Simulation summary

Q: What does PBE give for the (010) face of CrTaO₄ (Cmmm) (thickness t = 9.8 Å)?
A: The average DOS within approximately ±0.2 eV of the Fermi level is 0.161 states/eV per atom, the spin polarization near the Fermi level is 99.98 % and the max. atomic spin moment m_s is 2.812 μ_B.

Task: estimate the PBE result for the neutral point defect Sc_Sn in ScLiSn (F4̄3m) (24-atom supercell).
Answer: average DOS within approximately ±0.4 eV of the Fermi level 0.586 states/eV per atom